LDA+U gives the Fe_V defect in wolframite-type indium vanadate (on 1 of 4 sublattice sites) a total magnetic moment per cell of 2.998 μB and a largest single-site spin moment (m_max) of 2.600 μB.

r²SCAN gives the neutral Mn_i defect in CrMnCsF6 (space group P312, #149) (27-atom simulation cell) a total magnetic moment per cell of 31 μB and a largest single-site spin moment (m_max) of 4.604 μB.